DFT results

polar orthorhombic (Pca21) ZrO<sub>2</sub> with Lu on 6.25% of the cation sites and compensating vacancies on 1.56% of the O sites, (001) film, ε<sub>xx</sub> = ε<sub>yy</sub> = +2%, single SQS cell (Zr<sub>30</sub>Lu<sub>2</sub>O<sub>63</sub>) by r2SCAN+rVV10 (remark: not checked against measurements) => unit-cell parameter a 5.380 Å, cell length b 5.172 Å, lattice parameter c 5.046 Å